Simulation summary

crystal  system  functional  remark  result
amorphous Si4O5N2  one NO molecule, at one cell's lowest site, centred 2.79 Å from the nearest atom of the undisturbed glass, closest contact N to O 2.72 Å, at rest  r²SCAN+rVV10  a learned potential made the glass; the search can miss sites where the gas takes an electron or reacts; a structure isn't fully relaxed  rigid-host harmonic ω_max of the guest 1960 cm-1; 2nd highest guest harmonic frequency in the frozen-host approximation 190 cm-1; harmonic vibrational frequency of the guest's 3rd highest mode with the glass atoms frozen 140 cm-1; harmonic wavenumber ν̃ of the 4th highest guest mode in a rigid glass matrix 90 cm-1; harmonic wavenumber ν̃ of the 5th highest guest mode in a rigid glass matrix 90 cm-1
the reaction Ru(C2H5)(CO)* → Ru(CO)* + C2H5* on Ru(10-11)  -  RPBE//rev-vdW-DF2  this method puts whole depositions too far uphill  reaction energy E_rxn, non-interacting separate adsorbates 0.04 eV
amorphous ternary oxide containing indium and gallium in a mole ratio of 1 to 5  Ga atom (neighbours O at 1.78, 1.84 and 1.87 Å; nearest metal In at 2.67 Å; 2.27 Å from the defect) at an O vacancy holding one H (charge 0; as H on metal; the missing O was bonded to 1 In and 2 Ga; nearest metals In at 1.9 Å, Ga at 2.0 Å, Ga at 2.3 Å, Ga at 3.2 Å and Ga at 3.6 Å)  r²SCAN  not checked against measurements; a learned potential made the glass; this method's Ga and In couplings were 30 to 70% too small in two measured radicals; the isotropic part lacks core polarization; this form is never the stable one in HSE06  isotropic hyperfine coupling a_iso of gallium-69 1114 MHz; ⁶⁹Ga principal hyperfine coupling (smallest in magnitude) 1052 MHz; gallium-69 principal hyperfine parameter A of intermediate magnitude 1053 MHz; ⁶⁹Ga hyperfine tensor eigenvalue of greatest magnitude 1237 MHz
m-ZrO2 (011) slab in vacuum (P21/c, 8 cation layers)  at +3% biaxial strain, bare  r²SCAN+rVV10  this method missed its lab check  deviation of the cation interplanar spacing d_1,2 from its bulk value (planes indexed from the surface, averaged over the two film surfaces) -22.2 %; deviation of the cation interplanar spacing d_2,3 from its bulk value (planes indexed from the surface, averaged over the two film surfaces) 8.3 %; deviation of the cation interplanar spacing d_3,4 from its bulk value (planes indexed from the surface, averaged over the two film surfaces) -5.0 %; deviation of the cation interplanar spacing d_4,5 from its bulk value (planes indexed from the surface, averaged over the two film surfaces) 2.8 %
gas-phase dissociative ionization e⁻ + GaBr3(SMe2) → GaBr2(SMe2) + Br⁺ + 2 e⁻  -  B2GP-PLYP-D3(BJ)//ωB97X-D3(BJ)  not checked against measurements  0 K thermochemical threshold energy 15.47 eV
vacancy-compensated La-doped Hf0.5Zr0.5O2 (monoclinic, P21/c) with 6.25% La on cation sites and 1.56% vacancies on O sites  stress-free, one quasi-random Hf15Zr15La2O63 cell  r²SCAN  not checked against measurements  total energy difference with respect to the polar Pca2_1 polymorph -26.1 meV per formula unit
amorphous oxide with a metal composition of In:Ga:Zn = 3:1:1  O atom (bonded to 3 In; 3.46 Å from the defect) at an O vacancy (charge 0; the missing O was bonded to 2 In and 2 Zn; nearest metals In at 1.8 Å, Zn at 2.0 Å, Zn at 2.1 Å, In at 2.4 Å and Zn at 3.2 Å)  LAK on r²SCAN geometries  such values missed their lab check; a learned potential made the glass  ¹⁷O quadrupole coupling C_Q (eQV_zz/h) 5.66 MHz
layered hexagonal (held flat) GaN with Sb on 4.17% of the cation sites  stress-free, one quasi-random Ga46Sb2N48 cell  LDA  the same calculation in HSE06 missed its lab check  calculated electronic band gap (counting any defect levels) 0.48 eV